Computed values

1. Sc2SnGeO7 (#8): MGGAC harmonic average of the effective mass of holes over crystal directions 2.202 m0
2. ordered Cs0.5Rb0.5PbF3 (#6): TASK (remark: doubtful) harmonic average of the effective mass of holes over crystal directions 1.480 m0
3. CdPtH6 (#148): DFT-r2SCAN (remark: doubtful) harmonic average of the effective mass of holes over crystal directions 0.440 m0
4. Ga3Al2AsN2P2 (#8): DFT-HSE06 (remark: doubtful: the gap is so narrow that the bands may be inverted) harmonic average of the effective mass of holes over crystal directions 0.360 m0
5. CaMg2S3 (#71): r2SCAN+D4 harmonic average of the effective mass of holes over crystal directions 0.572 m0
6. BaCaZnP2 (Cmc21): DFT-PBEsol harmonic average of the effective mass of holes over crystal directions 0.602 m0, G_Hill 33.38 GPa, VRH Young's modulus 82.82 GPa, Poisson's ratio (Hill) 0.241, aggregate compressional wave velocity VP 4.810 km/s
7. ordered CaOBr0.75Cl0.25 (#8): rVV10 (remark: doubtful) harmonic average of the effective mass of holes over crystal directions 1.187 m0
8. Mg3GeS4 (#121): WC harmonic average of the effective mass of holes over crystal directions 0.870 m0